C$_{16}$H$_{4}$Cl$_{4}$N$_{4}$ [P$\bar{1}$], under 2 GPa / HSE06+D3 / average electron effective mass: 1.93 m₀
AuGaSe2 [Ibam] / sX-LDA / average electron effective mass: 0.16 m₀